DFT results

We ran r2SCAN+rVV10 on a free-standing (-111) film of 5 cation layers cut from monoclinic (P21/c) Hf0.5Zr0.5O2 (Hf and Zr in alternate planes, bare) (remark: not checked against measurements) and found that its average net cation charge from Bader analysis in cation layer 1 from the surface, mean of both surfaces is 2.63 e, its average net cation charge from Bader analysis in cation layer 2 from the surface, mean of both surfaces is 2.67 e and its average net cation charge from Bader analysis in cation layer 3 from the surface, mean of both surfaces is 2.67 e.

We ran r2SCAN+rVV10 on a free-standing (101) film of 8 cation layers cut from polar orthorhombic (Pca21) ZrO2 (polar axis c, with 1 × (F⁻ added on the positive face and O replaced by F on the negative face) per 37 Å² cell) (remark: not checked against measurements) and found that its average Bader charge per cation in cation layer 1 from the P+ surface is 2.63 e, its average Bader charge per cation in cation layer 2 from the P+ surface is 2.67 e, its average Bader charge per cation in cation layer 3 from the P+ surface is 2.68 e, its average Bader charge per cation in cation layer 4 from the P+ surface is 2.68 e, its average Bader charge per cation in cation layer 5 from the P+ surface is 2.68 e and its average Bader charge per cation in cation layer 6 from the P+ surface is 2.68 e.

We ran r2SCAN+rVV10 on a freestanding (001)-oriented HfO2 thin film 6 cation layers thick, cut from the ferroelectric orthorhombic Pca2_1 phase (polar axis ∥ c, biaxial strain ε = +1.5%, 1 × (OH⁻ on the +P face, H⁺ on the −P face) added per 27 Å² surface cell) (remark: not checked against measurements) and found that its average Bader charge per cation in cation layer 1 from the P+ surface is 2.62 e, its average Bader charge per cation in cation layer 2 from the P+ surface is 2.66 e, its average Bader charge per cation in cation layer 3 from the P+ surface is 2.67 e, its average Bader charge per cation in cation layer 4 from the P+ surface is 2.67 e, its average Bader charge per cation in cation layer 5 from the P+ surface is 2.66 e and its average Bader charge per cation in cation layer 6 from the P+ surface is 2.62 e.